Compound	Space group	System	Functional	Remark	Result
calcium nitride	P-3m1	(11-20)-oriented surface, 11.5-Å-thick slab	PBEsol+D3(BJ)	doubtful: it includes the strain energy of another functional's geometry	specific surface energy 1.5 J m⁻²
Bi5Ba8Se	I-4	neutral native Ba interstitial, periodic cell with 28 atoms	TPSS	-	electronic DOS in a window of about ±0.4 eV centered on the Fermi energy 0.062 states/eV per atom